Calculated properties

When S_Si at the CoSi2(111)/3C-SiC(111) coincidence interface with Si termination on both sides (most stable site, one solute atom per 1.10 nm², matched at 9:13 surface cells, rotated by 13.9°, SiC strained by 1.5% and 1.5%) is calculated with DFT-r2SCAN (remark: an idealized interface, with no sites tried inside the SiC), the smallest S-Co spacing around the S solute is 2.19 angstrom, the smallest S-Si spacing around the S solute is 2.25 angstrom, the QTAIM charge of the S solute is -1.00 e and the atomic volume of the S solute (Voronoi) is 14.6 Å^3.

When S substituting for Si at the Σ9 (221)[1-10] symmetric tilt grain boundary in fluorite CoSi2 (most stable site, one solute atom per 1.27 nm²) is calculated with DFT-r2SCAN, the smallest S-Co spacing around the S solute is 2.13 angstrom, the smallest S-Si spacing around the S solute is 2.23 angstrom, the QTAIM charge of the S solute is -0.91 e and the atomic volume of the S solute (Voronoi) is 14.3 Å^3.